Computed values

At the r²SCAN+rVV10 level, the band of the Si-C stretch of CH3 bonded to Si (mixed with the motion of the slab's own bonds; 4 modes per cell) on amorphous SiO2 with 4.1 Si-CH3 per nm² (1.5 nm² cell) (remark: one small patch, and a learned potential made the glass; less sure, as it couples to atoms that were held) shows a share of the named motion in the band of 69 %.
According to r²SCAN+rVV10, the band of the wag of H bonded to two B (mixed with the twist of BH2 bonded to B and N; wag of BH2 bonded to B and N; one mode per cell) at the reacting site after the step N-H* + B2H6 → N-B2H5* + H2 on β-Si3N4(0001) with 6.0 NH2 and 6.0 NH per nm² (1.5 nm² cell) (remark: the product may have lower forms) has a share of the named motion in the band of 31 %.